First-principles data

Calculations on a pair made of interstitial H and Ti on the Al site in 2H-aluminium nitride (net spin moment: 0 μB for charge 0, 1 μB for charge -1) with HSE06 + one-dimensional multiphonon theory (remark: such values missed their lab check badly, and real capture can be far faster) yield a direct multiphonon electron capture cross-section at 300 K, charge state 0 of 5e-18 cm², a direct multiphonon electron capture cross-section at 150 K, charge state 0 of 6.4e-18 cm², a direct multiphonon electron capture cross-section at 450 K, charge state 0 of 5.1e-18 cm², an electron trapping coefficient at 300 K via direct multiphonon emission, trap charge state 0 prior to capture of 1.1e-10 cm³/s and an E_a of the electron capture cross section around 300 K, defect initially in charge state 0 of 0.00 eV. With HSE06 + one-dimensional multiphonon theory, we obtain for a pair made of Al on the Hf site and Al on the Hf site in monoclinic hafnium(IV) oxide (net magnetization 1 μB (q = -1), 0 μB (q = -2), metastable geometry for q = -1) (remark: one charge is never the lowest (negative U); the host also self-traps holes; from an extrapolated curve; other routes probably dominate; such values missed their lab check badly, and real capture can be far faster) a direct multiphonon-emission cross section for valence-band hole capture at 300 K, q = -2 of 9.8e-16 cm², a direct multiphonon-emission cross section for valence-band hole capture at 150 K, q = -2 of 2.2e-15 cm², a direct multiphonon-emission cross section for valence-band hole capture at 450 K, q = -2 of 5.8e-16 cm², a hole capture coefficient C_p at 300 K by direct multiphonon capture, initial charge state -2 of 6.5e-09 cm³/s and an activation energy of the hole capture cross section near 300 K for charge state -2 of -0.03 eV. Calculations on a pair made of substitutional S and substitutional B in c-elemental silicon (net spin moment: 0 μB for charge +1, 1 μB for charge 0) with HISS + one-dimensional multiphonon theory with HSE06 coupling (remark: from an extrapolated curve; other routes probably dominate; such values missed their lab check badly, and real capture can be far faster) yield a direct multiphonon electron capture cross-section at 300 K, charge state +1 of 1.7e-15 cm². With DD-r²SCAN + one-dimensional multiphonon theory with HSE06 coupling, we obtain for Si on C's site next to interstitial F in 4H-SiC [P63mc] (on the hexagonal site of C, net spin 1 μB at charge 0 and 0 μB at charge -1) (remark: one charge is never the lowest (negative U); from an extrapolated curve; other routes probably dominate; such values missed their lab check badly, and real capture can be far faster) a direct multiphonon-emission cross section for valence-band hole capture at 300 K, q = -1 of 1.9e-15 cm². Calculations on Se on O's site in beta-Ga2O3 [C2/m] (on the O site with 3 Ga neighbours at a mean 1.91 Å, net spin 1 μB at charge +3 and 0 μB at charge +2) with r²SCAN + one-dimensional multiphonon theory with HSE06 coupling (remark: one charge is never the lowest (negative U); other routes probably dominate; depends on where the coupling is taken; such values missed their lab check badly, and real capture can be far faster) yield a direct multiphonon electron capture cross-section at 300 K, charge state +3 of 2.9e-21 cm². Calculations on a pair made of Mg on the Si site and Hf on the Si site in beta-trisilicon tetranitride (net magnetization 1 μB (q = +1), 0 μB (q = 0), metastable geometry for q = 0) with DD-r²SCAN + one-dimensional multiphonon theory with HSE06 coupling (remark: from an extrapolated curve; near or past the s-wave limit, so it only shows fast capture; such values missed their lab check badly, and real capture can be far faster) yield a direct multiphonon-emission cross section for valence-band hole capture at 300 K, q = 0 of 1.1e-13 cm². With DD-r²SCAN + one-dimensional multiphonon theory with HSE06 coupling, we obtain for a pair made of Fe on the Ga site and Al on the Ga site in wurtzite gallium mononitride (net spin moment: 5 μB for charge 0, 4 μB for charge -1) (remark: such values missed their lab check badly, and real capture can be far faster) a direct multiphonon electron capture cross-section at 300 K, charge state 0 of 3.9e-17 cm². With DD-r²SCAN + one-dimensional multiphonon theory with HSE06 coupling, we obtain for a pair made of an In vacancy and Mg on the Zn site in indium gallium zinc oxide [P2/m, no. 10] (cation-ordered structure, In site coordinated by 6 O, average distance 2.19 Å, total magnetic moment 2 μB for q = -1 and 1 μB for q = -2) (remark: the same atoms are lower as another defect; from an extrapolated curve; such values missed their lab check badly, and real capture can be far faster) a direct multiphonon electron capture cross-section at 300 K, charge state -1 of 1e-18 cm² and a direct multiphonon-emission cross section for valence-band hole capture at 300 K, q = -2 of 2.6e-15 cm².